Calculated properties

1. CaF2 (Fm-3m), vacancy of Ca next to a vacancy of F: r²SCAN (0/-1) charge transition level above the VBM 0.53 eV, (-1/-2) charge transition level above the VBM 7.75 eV
2. zinc blende boron arsenide, interstitial Fe diffusion, q=0, unpaired electrons: 2: r²SCAN (remark: this method missed its lab check) barrier to long-range migration in 3D 2.07 eV
3. FePt0.5Pd0.5 (P4/mmm, #123), random solid solution: r²SCAN average nearest-neighbor distance d(Fe–Pt) 2.67 Å, average nearest-neighbor distance d(Fe–Pd) 2.69 Å, ⟨dNN(Pt–Pt)⟩ 2.74 Å, average nearest-neighbor distance d(Pt–Pd) 2.73 Å, ⟨dNN(Pd–Pd)⟩ 2.73 Å
4. C15 HfZn2 (Fd-3m), (110) surface, ending in half a plane of Zn over HfZn: r²SCAN workfunction 4.31 eV